Calculated properties

Crystal	Space group	System	Method	Mean of the two principal surface stresses (tension positive) [N/m]
NiHg4(100)	Im-3m	outermost layer a half layer of Hg, subsurface Ni	r²SCAN	-0.6